compound & symmetry & system & theory & remark & result \\
\hline
BaSrHf2Se12 & - & sheet & DFT (PBEsol) & doubtful & DOS within ~0.4 eV of E$_F$ 0.337 states/eV per atom \\
La$_5$Sb$_3$ & P6$_3$/mcm & - & DFT (PBE) & - & DOS within ~0.4 eV of E$_F$ 1.041 states/eV per atom \\
Pt$_3$TeSe$_5$ & P31m & Pt-site Fe, site fraction 1/9 & DFT (PBE) & - & DOS within ~0.4 eV of E$_F$ 0.380 states/eV per atom \\
Co$_2$NiCu & C2/m & - & DFT (LDA) & - & DOS within ~0.4 eV of E$_F$ 1.156 states/eV per atom; spin polarisation in the vicinity of the Fermi level -58.11 %; highest spin moment of any atom 1.508 μ_B \\
TaNbC$_2$ & R$\bar{3}$m & - & DFT (PBEsol) & - & DOS within ~0.4 eV of E$_F$ 0.339 states/eV per atom \\
Hf$_2$Se$_3$Te & P3m1 & Se-site Sb (site 2 of 3), site fraction 1/12 & vdW-DF2 & - & DOS within ~0.4 eV of E$_F$ 0.246 states/eV per atom \\
ReWS2Se2 & Pm & - & PBE+D3(BJ) & - & DOS within ~0.4 eV of E$_F$ 0.383 states/eV per atom; E$_{mix}$ (ref. WSSe and ReSSe, both R3m) -1.486 meV atom⁻¹ \\
PtPd3Ge4 & Cmc21 & - & DFT (r2SCAN) & - & DOS within ~0.4 eV of E$_F$ 0.271 states/eV per atom \\
In2Al4PAs5 & P3m1 & - & PBE+D3 & - & DOS within ~0.4 eV of E$_F$ 0.317 states/eV per atom \\
lacunar spinel GaTa$_4$Se$_8$ & - & - & DFT (r2SCAN) & doubtful & DOS within ~0.4 eV of E$_F$ 0.385 states/eV per atom \\
AuCuSn$_2$ & R3 & - & WC & - & DOS within ~0.4 eV of E$_F$ 0.350 states/eV per atom \\
rock-salt ZrN & Fm-3m & P substituting for N, 1 in 16 & DFT (r2SCAN) & - & DOS within ~0.4 eV of E$_F$ 0.317 states/eV per atom \\
Hf$_6$W$_6$BiSb$_3$ & R3 & - & DFT (PBE) & - & DOS within ~0.4 eV of E$_F$ 0.577 states/eV per atom; E$_{mix}$ (ref. Hf$_3$W$_3$Sb$_2$ and Hf$_3$W$_3$Bi$_2$, both R32) 0.648 meV atom⁻¹ \\
SnSi3Ge4 & P3m1 & - & DFT (PBEsol) & - & DOS within ~0.4 eV of E$_F$ 0.089 states/eV per atom \\
Ti$_2$RuNiSi$_2$ & R$\bar{3}$m & neutral Si-on-Ni antisite, 24 atoms per supercell & DFT (LDA) & - & DOS within ~0.4 eV of E$_F$ 0.546 states/eV per atom \\
Ta$_2$NbSi$_6$ & C222 & - & r²SCAN+rVV10 & - & DOS within ~0.4 eV of E$_F$ 0.295 states/eV per atom \\
RuIr$_3$O$_8$ & Cmmm & neutral O vacancy (site 2 of 3), 24 atoms per supercell & SCAN & - & DOS within ~0.4 eV of E$_F$ 0.467 states/eV per atom \\
ZrMoSe$_4$ & P$\bar{6}$m2 & Se-site P (next to 3 Zr), site fraction 1/16 & r²SCAN+rVV10 & - & DOS within ~0.4 eV of E$_F$ 0.184 states/eV per atom \\
AlCu & C2/m & neutral Cu-on-Al antisite, 36 atoms per supercell & PBE+D3(BJ) & doubtful & DOS within ~0.4 eV of E$_F$ 0.331 states/eV per atom \\
SnGeSi & P3m1 & B substituting for Si (next to 1 Ge and 3 Si), 12.5% B & SCAN & - & DOS within ~0.4 eV of E$_F$ 0.127 states/eV per atom \\
RuCoAl$_2$ & I4/mmm & - & DFT (r2SCAN) & doubtful & DOS within ~0.4 eV of E$_F$ 0.419 states/eV per atom \\
TaSi2C3 & P3m1 & neutral Ta vacancy (site 1 of 2), 48-atom cell & rev-vdW-DF2 & - & DOS within ~0.4 eV of E$_F$ 0.174 states/eV per atom \\
TiVSi4 & P2/c & - & DFT (PBE) & - & DOS within ~0.4 eV of E$_F$ 0.391 states/eV per atom \\
NbZrO4 & P-4m2 & - & DFT (PBE) & doubtful & DOS within ~0.4 eV of E$_F$ 0.500 states/eV per atom \\
C40 vanadium disilicide & P6$_2$22 & Si-site Ge, with 16.7% germanium & DFT (r2SCAN) & - & DOS within ~0.4 eV of E$_F$ 0.443 states/eV per atom \\
NiAsSe & P2$_1$3 & neutral Se-on-Ni antisite, 24 atoms per supercell & DFT (PBE) & - & DOS within ~0.4 eV of E$_F$ 0.474 states/eV per atom \\
TaSiAs & P4/nmm & +1% biaxial strain in the (001) plane & DFT (PBE) & - & DOS within ~0.4 eV of E$_F$ 0.244 states/eV per atom \\
FePdNi2 & P4/mmm & neutral Ni-on-Fe antisite, 32-atom cell & DFT (PBEsol) & - & DOS within ~0.4 eV of E$_F$ 0.926 states/eV per atom; spin polarisation in the vicinity of the Fermi level -59.75 %; total magnetic moment per cell 35.16 μ_B; highest spin moment of any atom 3.051 μ_B \\
VWN$_2$ & Imm2 & neutral N vacancy, 32 atoms per supercell & DFT (r2SCAN) & - & DOS within ~0.4 eV of E$_F$ 0.409 states/eV per atom \\
Zr$_4$Al$_2$CN & P$\bar{3}$m1 & neutral interstitial Al, 32 atoms per supercell & DFT (PBE) & - & DOS within ~0.4 eV of E$_F$ 0.369 states/eV per atom \\
C14 SrMg2 & P63/mmc & - & DFT (PBE) & - & DOS within ~0.4 eV of E$_F$ 0.741 states/eV per atom \\
LaRhGe3 & Fmm2 & neutral Ge vacancy (5-fold site), under +1.2% of biaxial strain in the (110) plane (on the ordered crystal's own axes), 25-atom cell & DFT (PBEsol) & - & DOS within ~0.4 eV of E$_F$ 0.357 states/eV per atom \\